Calculated properties

When Hg3CdSeSTe2 [Pm, no. 6] is calculated with HSE03, the calculated VBM–CBM gap is 0.00 eV.